crystal, symmetry, theory, E_form [eV/atom]
Sc₅Si₂Bi₂, Cmce, DFT-r2SCAN, -0.85